DFT results

ZrTiPd (P4/nmm) was studied in r²SCAN+rVV10, where its density of states N(E) averaged over approximately EF ± 0.2 eV equals 0.780 states/eV per atom. Within DFT (LDA), the (10-10) surface of Cu4Zn3Al2 (P-3m1) (7.2 Å film) (remark: doubtful: the cells may differ in a second way, such as a distortion that only some of them made, so their differences needn't come from the stated change) is found to have a density of states N(E) averaged over approximately EF ± 0.2 eV of 0.276 states/eV per atom. The (10-10) face of Ta2NbC3 (P-3m1, trigonal) (thickness t = 8.2 Å) was studied in MS1, where its density of states N(E) averaged over approximately EF ± 0.2 eV equals 0.321 states/eV per atom. The (101) surface of Y2ScGe2 (P4/mbm) (9.1 Å film) was studied in DFT-HSE06, where its density of states N(E) averaged over approximately EF ± 0.2 eV equals 0.474 states/eV per atom.